First-principles data

With DFT-r2SCAN, we obtain for cubic perovskite SrFeO3 in Pm-3m (+4.5% uniaxial strain along [001]) an electronic density of states near the Fermi level (within about 0.2 eV) of 0.154 states/eV per atom, an electron spin polarization in an energy window around EF of 26.10 %, a highest spin magnetic moment among all atomic sites of 3.308 μ_B, an E_strain of 12.20 meV/atom and a σ (uniaxial, tension positive) of 7.776 GPa. In experiments on unstrained SrFeO3 (perovskite, Pm-3m), the ordered moment is 2.7 μB (for Fe, 77 K, helical spin structure).

With vdW-DF2, we obtain for ReRuRhGe in F-43m an electronic density of states near the Fermi level (within about 0.2 eV) of 2.221 states/eV per atom and a mean Fermi velocity ⟨vF⟩ of 1.651 10⁵ m/s.

With DFT-PBEsol, we obtain for Au₂BaB₂ in I4/mmm, #139 an electronic density of states near the Fermi level (within about 0.2 eV) of 0.357 states/eV per atom, a direction-averaged Drude plasma frequency of 5.385 eV, an intraband plasma frequency ωp (E ∥ ab) of 5.986 eV, a ħω_p,c of 3.916 eV, a bulk resistivity × MFP, directional mean of 13.55 10⁻¹⁶ Ω m² and an in-plane ρλ product of 11.61 10⁻¹⁶ Ω m².

Calculations on Rh4Pt in I4/m with v2-sregTM yield an electronic density of states near the Fermi level (within about 0.2 eV) of 1.440 states/eV per atom.

Calculations on VTiGe in I4/mmm, #139 with WC yield an electronic density of states near the Fermi level (within about 0.2 eV) of 0.583 states/eV per atom.

Calculations on SnGe₃C₂ in P3m1, #156 (+0.8% biaxial strain parallel to (0001)) with DFT-HSE06 yield an electronic density of states near the Fermi level (within about 0.2 eV) of 0.082 states/eV per atom, an E_strain of 1.672 meV/atom and an average in-plane stress (tensile positive) of 2.006 GPa.

With vdW-DF, we obtain for Ni₄ZrHf in F4̄3m, #216 an electronic density of states near the Fermi level (within about 0.2 eV) of 0.903 states/eV per atom.

Calculations on InRh₂Ta in Fm3̄m, #225 with DFT-r2SCAN yield an electronic density of states near the Fermi level (within about 0.2 eV) of 0.988 states/eV per atom and a mean Fermi velocity ⟨vF⟩ of 2.547 10⁵ m/s.

Calculations on Sc3Au2Sn3 in P-62m with DFT-PBEsol yield an electronic density of states near the Fermi level (within about 0.2 eV) of 0.549 states/eV per atom, a Hill shear modulus of 47.58 GPa, a Hill-averaged Young's modulus of 121.8 GPa, an elastic stiffness coefficient c11 of 159.3 GPa, an elastic stiffness coefficient c12 of 60.97 GPa and an elastic stiffness coefficient c13 of 69.78 GPa.

Calculations on Sn₃Ge₄C in P3m1, #156 (at 3 GPa) with DFT-HSE06 yield an electronic density of states near the Fermi level (within about 0.2 eV) of 0.083 states/eV per atom.

Calculations on CrB in Cmcm, #63 with AM05 yield an electronic density of states near the Fermi level (within about 0.2 eV) of 0.669 states/eV per atom and a mean Fermi velocity ⟨vF⟩ of 3.403 10⁵ m/s.

With DFT-HSE06, we obtain for InAgAuPd in I4̄m2, #119 (-1.2% biaxial strain parallel to (100)) an electronic density of states near the Fermi level (within about 0.2 eV) of 0.295 states/eV per atom, a mean Fermi velocity ⟨vF⟩ of 12.35 10⁵ m/s, an E_strain of 1.484 meV/atom and an average in-plane stress (tensile positive) of -1.226 GPa.

With r2SCAN+rVV10, we obtain for D019 Ir₃W in P6₃/mmc, #194 (remark: doubtful) an electronic density of states near the Fermi level (within about 0.2 eV) of 0.595 states/eV per atom.

With DFT-HSE06, we obtain for Sc₆SiGeC₂ in Fm3̄m, #225 (-1.6% biaxial strain parallel to (001)) an electronic density of states near the Fermi level (within about 0.2 eV) of 0.372 states/eV per atom, an E_strain of 8.526 meV/atom and an average in-plane stress (tensile positive) of -5.148 GPa.

With DFT (LDA), we obtain for AlCu₂Ti in Fm3̄m, #225 (+0.8% biaxial strain parallel to (001)) an electronic density of states near the Fermi level (within about 0.2 eV) of 0.408 states/eV per atom, a mean Fermi velocity ⟨vF⟩ of 5.093 10⁵ m/s, an E_strain of 0.608 meV/atom and an average in-plane stress (tensile positive) of 1.091 GPa.

With LDA (VWN), we obtain for InRh₂Ta₂ in I4/mmm, #139 an electronic density of states near the Fermi level (within about 0.2 eV) of 0.726 states/eV per atom.